At the r²SCAN level, the Ru_Al defect in Al3Ni2 (P-3m1) (lowest-energy inequivalent site, rich limits bounded by the elemental phases or spontaneous vacancy formation, competing compounds not considered) (remark: not checked against measurements) shows a defect formation energy of dissolved Ru, Ni-rich chemical potentials, bulk Ru reference of 1.05 eV and a defect formation energy of dissolved Ru, Al-rich chemical potentials, bulk Ru reference of 2.11 eV.

According to r²SCAN, K interstitial in a-Zr41Si11N48 (inserted into the largest voids, then relaxed, average over sites) (remark: not checked against measurements; a learned potential made the glass) has an incorporation energy with respect to bulk K of 0.82 eV.

According to RPBE on r²SCAN geometries, Hf on Al's site in Ti2AlN (P63/mmc) (remark: not checked against measurements) has a dissolution energy of Hf with elemental bulk Hf and Al as reference states of 1.20 eV.

At the optB86b-vdW on r²SCAN geometries level, Bi on Sc's site in Al3Sc (Pm-3m) (remark: not checked against measurements) shows a dissolution energy of Bi with elemental bulk Bi and Sc as reference states of 4.68 eV.

According to optB86b-vdW on r²SCAN geometries, interstitial Mo in Ta2AlC (P63/mmc) (remark: not checked against measurements) has a heat of solution of Mo from bulk molybdenum of 2.69 eV.

At the RPBE on r²SCAN geometries level, the Fe_Si defect in niobium disilicide (P6_222) (chemical potentials bounded by the elemental phases or spontaneous vacancy formation, competing compounds not considered) (remark: not checked against measurements) shows a defect formation energy of dissolved Fe, Nb-rich chemical potentials, bulk Fe reference of 0.62 eV and a defect formation energy of dissolved Fe, Si-rich chemical potentials, bulk Fe reference of 1.41 eV.

According to optB86b-vdW on r²SCAN geometries, the Mn_Mo defect in molybdenum monocarbide (P-6m2) (chemical potentials bounded by the elemental phases or spontaneous vacancy formation, competing compounds not considered) (remark: not checked against measurements) has a defect formation energy of dissolved Mn, Mo-rich chemical potentials, bulk Mn reference of 0.94 eV and a defect formation energy of dissolved Mn, C-rich chemical potentials, bulk Mn reference of 0.50 eV.

According to r²SCAN, interstitial S in WC (P-6m2) (most stable site, S takes a site of C and pushes that atom out, S next to 6 W and 9 C, host C displaced off the lattice sites, S taken from H2S with release of H2) (remark: not checked against measurements) has an E_sol (no ZPE) of 6.16 eV and an E_sol (with ZPE) of 6.11 eV.